## InGaAlP3 in P3m1, (11-20) surface, 4.0 Å film
DFT (PBE) results
E_vac − E_VBM: 5.6 eV

## Ga2AlAs3 in Cm
r2SCAN meta-GGA results
cell length a: 6.943 Å
unit-cell parameter b: 12.03 Å
c: 4.014 Å

## LuPd3 in Pm-3m, No. 221
DFT (PBE) results
remark: doubtful
average DOS within approximately ±0.4 eV of the Fermi level: 0.487 states/eV per atom

## Cd2SSe in P4/mmm, (110) surface, 5.5 Å film
WC results
remark: doubtful: it includes the strain energy of another functional's geometry
surface energy γ: 0.3 J/m²